Q: What does PBE+D3(BJ) give for WVN2Se2 (P4/mmm) (-1.5% biaxial strain parallel to (001)) (remark: doubtful: the average over energy may be far from the value at the Fermi level itself, and can even change the other way)?
A: The density of states within about 0.2 eV of the Fermi level is 0.657 states/eV per atom and the spin polarisation near the Fermi level is 19.72 %.

Task: estimate the PBE result for TaN (P63/mmc) (on the lattice of ZrN).
Answer: density of states within about 0.2 eV of the Fermi level 0.296 states/eV per atom